LDA gives bronze-phase TiO2 (biaxially strained by -1.5% in the (001) plane) a maximum distance from Ti to its first-shell neighbors of 2.110 Å and a strain perpendicular to the (001) plane of 1.206 %.
LDA gives Ti4TaNb2Al9 [#47] (biaxially strained by +1% in the (010) plane) a maximum distance from Ti to its first-shell neighbors of 2.839 Å and a strain perpendicular to the (010) plane of -0.557 %.
PBEsol predicts that Ti3Co2NiSi3 [Amm2] (-1.5% uniaxial strain along [100]) has a maximum distance from Ti to its first-shell neighbors of 3.126 Å and a strain averaged over the two transverse directions of 0.536 %.
PBEsol gives FeB-type TiSi [Pnma] (-1.5% biaxial strain in the (010) plane) a maximum distance from Ti to its first-shell neighbors of 2.698 Å and a strain perpendicular to the (010) plane of 1.031 %.